Calculated properties

With DFT (LDA), we obtain for Mg2PSb3 (space group Cmc21, orthorhombic) (remark: doubtful: the gap is so narrow that the bands may be crossed or inverted) a calculated smallest direct gap of 0.326 eV.